First-principles data

| Formula | Space group | Case | Theory | Remark | Result |
|---|---|---|---|---|---|
| MgZn7Se8 | F-43m | Pt on Zn's site, an ordered alloy, on the 4b site with 4 Se neighbours at a mean 2.47 Å | G₀W₀@r²SCAN + r²SCAN relaxation energies | spin-orbit coupling matters here, and is left out; less sure for a partly filled d or f shell; a charge may not be stable; the host's gap may be too narrow; not converged with the cell's size; not checked against measurements | transition level ε(1−/2−) measured from the VBM 2.46 eV |
| monoclinic HfO2 | #14 | nickel interstitial (Ni_i), total spin moment of 1 μB in the +3 charge state and 0 μB in the +2 charge state | r²SCAN | the host itself traps this carrier about as well; this method missed its lab check | transition level ε(3+/2+) measured from the VBM 0.04 eV; transition level ε(3+/2+) measured down from the CBM 4.54 eV |
| C-type Dy2O3 | - | ruthenium interstitial (Ru_i) | DD-RSH-CAM | a lower state may be missing; less sure for a partly filled d or f shell; the host's gap may be too wide; this method missed its lab check | transition level ε(1+/0) measured from the VBM 5.05 eV; donor ionization energy (1+/0) 1.67 eV; transition level ε(0/2−) measured from the VBM 6.12 eV; transition level ε(0/2−) measured down from the CBM 0.60 eV |
| wurtzite AlN | - | beryllium–zirconium defect pair (Be_Al–Zr_Al), most stable configuration of each charge state | HSE | not checked against measurements | acceptor ionization energy (0/1−) 5.00 eV; rate of change with pressure of E_T − E_V for the (0/-1) level 12 meV/GPa; pressure coefficient of the (0/-1) transition level relative to the conduction band, as depth below the CBM 32 meV/GPa |
| beta-Ga2O3 | C2/m | S on O's site next to a vacancy of O, on the O site with 3 Ga neighbours at a mean 1.91 Å and the O site with 3 Ga neighbours at a mean 1.91 Å, net spin 0 μB at charge +2 and 1 μB at charge +1, in a metastable form at charge +2 | r²SCAN | one charge is never the lowest (negative U); this method missed its lab check | transition level ε(2+/1+) measured from the VBM 2.30 eV; transition level ε(2+/1+) measured down from the CBM 0.72 eV |
| cristobalite-like GeSe2 | #122 | gold atom occupying a germanium lattice site (Au_Ge) | DD-RSH-CAM | spin-orbit coupling matters here, and is left out; less sure for a partly filled d or f shell | transition level ε(2+/1+) measured from the VBM 0.51 eV; transition level ε(2+/1+) measured down from the CBM 2.35 eV; transition level ε(1+/1−) measured from the VBM 0.89 eV; transition level ε(1+/1−) measured down from the CBM 1.96 eV; transition level ε(1−/2−) measured from the VBM 1.84 eV; transition level ε(1−/2−) measured down from the CBM 1.01 eV |
| trigonal LiNbO3 | - | gold interstitial (Au_i) | DD-RSH-CAM | a lower state may be missing; spin-orbit coupling matters here, and is left out; less sure for a partly filled d or f shell; an unsure finite-size correction; the guest may have taken a host atom's site; this method missed its lab check | transition level ε(5+/3+) measured from the VBM 2.34 eV; transition level ε(5+/3+) measured down from the CBM 3.85 eV |
| an extra Sc atom in organosilicate glass (SiCOH) with two methyl groups to three Si | - | mean over cells' lowest sites | r²SCAN | not checked against measurements; the glass is a bond-switching model | transition level ε(2+/1+) measured from the VBM 1.94 eV; transition level ε(1+/0) measured from the VBM 4.54 eV |